Computed values

clean (100) surface of TiN, tris(cyclopentadienyl)lanthanum adsorbed on a full inhibitor layer of aniline (bound by aniline → C6H6N* + ½ H2; 4.5 per nm²), 1.78 nm² cell, gas at 10 Pa; transition-state theory on rev-vdW-DF2//r²SCAN+rVV10 (remark: not checked against measurements; its electronic state is in doubt; with estimated vibrations); log10(equilibrium coverage) of the molecularly adsorbed species at 250 °C, as a fraction of sites and with reactions neglected: -7.8
bare W(110), H2O adsorbed on a full inhibitor layer of diethyl sulfide (bound by Et2S → C2H5S* + C2H5*; 2.7 per nm²), 1.48 nm² cell, gas at 10 Pa; transition-state theory on optB88-vdW//r²SCAN+rVV10 (remark: r2SCAN+rVV10 missed its lab check on layers' densities and losses; the reference surface relaxed to a lower form); log10(equilibrium coverage) of the molecularly adsorbed species at 250 °C, as a fraction of sites and with reactions neglected: -8.1
a-HfO$_{2}$ slab with 6.7 surface OH per nm², diethylzinc adsorbed on a full inhibitor layer of butanethiol (bound by BuSH + OH* → C4H9S* + H2O; 3.3 per nm²), less one molecule per cell,, 1.19 nm² cell, gas at 10 Pa; transition-state theory on optB88-vdW//r²SCAN+rVV10 (remark: not checked against measurements; one patch of a glass that a learned potential made; with estimated vibrations); log10(equilibrium coverage) of the molecularly adsorbed species at 250 °C, as a fraction of sites and with reactions neglected: -6.2
clean ruthenium (0001) surface, H2 adsorbed on a full inhibitor layer of CF3COOH (bound by CF3COOH → C2O2F3* + ½ H2; 6.3 per nm²), 1.57 nm² cell, gas at 10 Pa; transition-state theory on optB88-vdW//r²SCAN+rVV10 (remark: r2SCAN+rVV10 missed its lab check on layers' densities and losses); log10(equilibrium coverage) of the molecularly adsorbed species at 250 °C, as a fraction of sites and with reactions neglected: -7.1
a-SiO$_{2}$ slab with 4.1 surface OH per nm², tris(methylcyclopentadienyl)yttrium adsorbed on a full inhibitor layer of (dimethylamino)trimethylsilane (bound by SiMe3(NMe2) + H* → SiC3H9* + C2H7N; 2.8 per nm²), 1.45 nm² cell, gas at 10 Pa; transition-state theory on r²SCAN+rVV10 (remark: not checked against measurements; one patch of a glass that a learned potential made; the slab has a lower form; with estimated vibrations); log10(equilibrium coverage) of the molecularly adsorbed species at 250 °C, as a fraction of sites and with reactions neglected: -7.8
clean copper (111) surface, (1-ethyl-1,4-cyclohexadiene)(ethylbenzene)ruthenium adsorbed on a full inhibitor layer of acetylacetone (enol) (bound by Hacac → C5H7O2* + ½ H2; 2.7 per nm²), 1.48 nm² cell, gas at 10 Pa; transition-state theory on optB88-vdW//r²SCAN+rVV10 (remark: not checked against measurements; with estimated vibrations); log10(equilibrium coverage) of the molecularly adsorbed species at 250 °C, as a fraction of sites and with reactions neglected: -6.8